Calculated properties

At the GGA-PBE level, Li4SbVO6 in C2 shows a unit-cell edge length a of 5.271 Å, a lattice parameter b of 9.009 Å, a c of 5.210 Å, a D_calc of 4.243 g cm⁻³, a nearest-neighbor distance averaged over all atoms of 2.047 Å and an average distance from Sb to its 6 nearest neighbors of 2.035 Å.

At the HSE06@PBE level, a (001) slab of rutile SnO2 in P4_2/mnm (t_film = 8.1 Å) shows an electron affinity of 5.94 eV. Experimentally, SnO2 (P42/mnm) has an electron affinity of 4.8 eV.

At the AM05 level, Sn3VO8 in Immm shows a formation energy per atom of -1.80 eV/atom.

According to r²SCAN, Mn2LiNaS4 in Pmm2 (remark: not the ground state) has a largest atomic spin magnetic moment of 4.024 Bohr magnetons.

At the PET-OMat-S (machine-learned potential) level, a (11-20) slab of Si3C in P3m1 (t_film = 5.1 Å) shows a surface formation energy of 0.91 J/m2.

According to vdW-DF-C09, a (001) slab of GeSiO4 in P2_1 (t_film = 7.0 Å) has an electron affinity of 4.91 eV.

At the GGA-PBEsol level, the neutral V_{O} defect (site 2 of 2) in layered MnLi2O3 (pure-element reservoirs, 36-atom supercell) shows an E_f of 3.60 eV.

At the LDA level, Zn3MgGe2Si2N8 in P1 shows a formation energy per atom of -0.95 eV/atom.

According to revPBE, Zn substituting for Ga (site 2 of 4) in Ca3Ga8 in Immm (12.5% Zn) has a near-Fermi-level density of states (DOS, window half-width ≈ 0.4 eV) of 0.341 states/eV per atom.

At the GGA-PBEsol level, AuCuSn2 in P-6m2 shows an elastic modulus C33 of 169.9 GPa and an elastic modulus C44 of 42.56 GPa.

At the r²SCAN level, a (010) slab of PtIrSi2 in P2_1/m (t_film = 5.4 Å) shows a near-Fermi-level density of states (DOS, window half-width ≈ 0.2 eV) of 0.406 states/eV per atom.

According to GGA-PBE, a (001) slab of PdF2 in Pa-3 (t_film = 10.5 Å) (remark: doubtful: the cells may differ in a second way, such as a distortion that only some of them made, so their differences needn't come from the stated change) has an ionization energy of 6.44 eV.

At the HSE06 level, a (010) slab of AlSc2YN4 in Cm (t_film = 6.3 Å) shows a calculated min. direct gap of 2.495 eV.

At the GGA-PBE level, the F_{O} defect in Cu2O in Pn-3m (F doping level: 12.5%) shows a calculated energy gap between occupied and unoccupied states of 0.000 eV.

At the LDA level, a two-dimensional (2D) nanosheet of α-SnO in P4/nmm (2L) shows an ionization energy of 4.70 eV. Measurements on SnO (P4/nmm) find an ionisation energy of 4.65 eV (film, p-type, measured in air, photoelectron spectroscopy in air).

At the r²SCAN level, C substituting for N (next to 3 Mo and 3 Nb) in TiNb2MoN4 in P-3m1 (25% C) shows a near-Fermi-level density of states (DOS, window half-width ≈ 0.4 eV) of 0.432 states/eV per atom.

At the Stillinger-Weber (force field) level, Cd2Zn3S4Se in R3m shows an elastic modulus C44 of 34.82 GPa, a ν_VRH of 0.285, a vL (polycrystal) of 5.223 km/s, a polycrystalline shear wave velocity of 2.862 km/s and a θD from the mean sound velocity of 337.2 K.

At the r²SCAN level, a (110) slab of Bi2La in Cmce (t_film = 9.2 Å) shows a near-Fermi-level density of states (DOS, window half-width ≈ 0.2 eV) of 0.785 states/eV per atom.

According to LDA, GaAl2 in C2/c has a near-Fermi-level density of states (DOS, window half-width ≈ 0.2 eV) of 0.378 states/eV per atom.

According to WC, Ba2SrF6 in P-3m1 has a calculated band gap of 6.82 eV.

According to MACE-MPA-0 (machine-learned potential), a (100) slab of WTiO5 in Pmn2_1 (t_film = 9.5 Å) has a surface formation energy of 0.61 J/m2.

According to vdW-DF-cx, RbK2AgCr2O8 in P-3m1 has a ΔE_mix vs. P-3m1 K3AgCr2O8 and P-3m1 Rb3AgCr2O8 of -3.980 meV/atom.

According to r²SCAN, a (100) slab of TiHfO4 in I-4m2 (t_film = 7.8 Å) has an electron affinity of 3.71 eV.

According to optB88-vdW, a two-dimensional (2D) nanosheet of ZrHfS4 in P2/m (2L) has an electron affinity of 5.68 eV.